{"formula": "alpha-cristobalite SiO2 (101) surface carrying 4.9 × 10¹⁴ single silanols/cm²", "case": "band of the torsion of OH bonded to Hf (the higher in wavenumber of 2 such; one mode per cell) at the reacting site before the step O-HfCl(OH)2* + H2O → O-Hf(OH)3* + HCl (earlier: HfCl4 binds at O-H and loses Cl as HCl, then H2O replaces the grafted group's Cl with OH, releasing HCl (twice)), 1.6 nm² per periodic cell", "xc": "GGA-PBEsol", "remark": "not checked against measurements; less sure, as it couples to atoms that were held", "infrared intensity (per cell, field normal to the surface) [km/mol]": 5.5}
{"formula": "otherwise pristine 2×1-reconstructed silicon (001) surface", "case": "band of the C-H stretch of CH bonded to three Si (one mode per cell) at the reacting site before the step Cl* + H* → HCl(g) (at neighbouring atoms of two dimers in one row (Si-Cl and C-H)), 2.4 nm² per periodic cell", "xc": "r2SCAN+rVV10", "remark": "not checked against measurements", "infrared intensity (per cell, field normal to the surface) [km/mol]": 0.2}
{"formula": "amorphous InGaZnO4 with 6.9 OH per nm²", "case": "band of the bend of NH bonded to C and Si (mixed with the antisymmetric deformation of CH3 bonded to C; the higher in wavenumber of 2 such; one mode per cell) at the reacting site before the step O-SiH2(NHtBu)* + H2O → O-SiH2(OH)* + tBuNH2 (earlier: SiH2(NHtBu)2 binds at O-H and loses NHtBu as tBuNH2), 1.2 nm² cell", "xc": "rev-vdW-DF2", "remark": "not checked against measurements; one small patch, and a learned potential made the glass", "infrared intensity (per cell, field normal to the surface) [km/mol]": 0.2}
{"formula": "β-Si3N4(0001) with 6.0 NH2/nm² and 6.0 NH/nm²", "case": "band of the bend of NH bonded to Mo and Si (mixed with the Mo-N stretch of N bonded to C and Mo; one mode per cell) at the reacting site after the step N-H* + Mo(NtBu)2(NMe2)2 → N-Mo(NtBu)2(NMe2)* + HNMe2, 1.5 nm² per periodic cell", "xc": "r2SCAN+rVV10", "remark": "not checked against measurements; the product may have lower forms", "infrared intensity (per cell, field normal to the surface) [km/mol]": 52}